DFT results

With HSE06 hybrid DFT, we obtain for HgGa2S3Br2 [Amm2] a calculated band gap of 2.49 eV.

With r2SCAN meta-GGA, we obtain for Ni$_{2}$ZnGe$_{3}$ [R3m, rhombohedral] a compression modulus of 120 GPa.

With DFT (PBEsol), we obtain for a (0 1 1)-oriented Lu$_{8}$O$_{11}$ surface [Cc, monoclinic] a surface energy per unit area of 1.02 J/m².

With r2SCAN meta-GGA, we obtain for CsNaSr$_{6}$Nb$_{16}$O$_{32}$ [Pm, monoclinic] (spin-paired calculation) a density ρ of 5.71 g/cm³, a cohesive energy per atom of 6.48 eV atom⁻¹ and a DOS(E$_{F}$) of 0.077 per eV per atom.

Calculations on BeHfO$_{3}$ [C2/m, monoclinic] with a learned potential, on a structure that the potential relaxed and DFT didn't yield a MLIP-relaxed volume (no DFT relaxation) of 10.20 Å3/atom, an E$_{f}$ (MLIP energy and geometry, not DFT-relaxed) of -3.407 eV atom⁻¹ and a MLP-predicted formation energy with respect to competing phases for a structure relaxed by the MLP only, without DFT of 196 meV per atom.

With HSE06 hybrid DFT, we obtain for Rb$_{2}$CuP [Cmcm, orthorhombic] a calculated band gap of 1.87 eV.

Calculations on GaB$_{4}$As$_{5}$ [I-4, tetragonal] with r2SCAN meta-GGA yield a formation energy of -0.08 eV atom⁻¹.

With r2SCAN meta-GGA, we obtain for KAl$_{2}$PSe$_{2}$ [P-4m2, tetragonal] a compression modulus of 46 GPa.